r2SCAN meta-GGA run on diamond (carbon), Se at a substitutional site (Se_C) finished: nearest-neighbour Se–C distance, charge state -1 = 1.82 Å, magnitude of the Se displacement from its lattice site for defect charge -1 = 0.27 Å